First-principles data

The reaction O-H* + O-Sn(NMe2)3* → (O)2Sn(NMe2)2* + HNMe2 (later ligand exchange; following O-H* + Sn(NMe2)4 → O-Sn(NMe2)3* + HNMe2; the grafted Sn is bonded to one O of the surface) on amorphous SiO2 with 4.1 OH per nm² (1.45 nm² cell) was studied in HSE06-D3(BJ)//r2SCAN+rVV10 (remark: r2SCAN+rVV10 missed its lab check on barriers; one patch of a glass that a learned potential made), where its activation energy equals 0.47 eV, its reverse activation barrier measured from the adsorbed final state equals 0.81 eV and its overall barrier height, largest energy difference between any state and a later, higher one, counting desorption equals 0.82 eV.
The reaction Si2H6(g) + H* → SiH3* + SiH4(g) (exchange with a surface group; the molecule's Si atom gives one of its own H atoms to the leaving group, and takes the surface's) at a surface Si atom on H-covered Si(001)-2×1, strained by +3.0% in its plane (2.51 nm² cell) was studied in ωB97M-V//r2SCAN+rVV10 with a CCSD(T) cluster correction (remark: not checked against measurements), where its forward reaction barrier from the adsorbed state equals 1.97 eV, its ΔE‡ measured from the infinitely separated reactants equals 1.47 eV, its reverse activation barrier measured from the adsorbed final state equals 2.10 eV and its overall barrier height, largest energy difference between any state and a later, higher one, counting desorption equals 1.97 eV.